First-principles data

Formula, System, Method, Electronic DOS in a window of about ±0.2 eV centered on the Fermi energy [states/eV per atom]
TiAl2, "(010) surface slab, film thickness ~12 Å", r²SCAN+rVV10, 0.443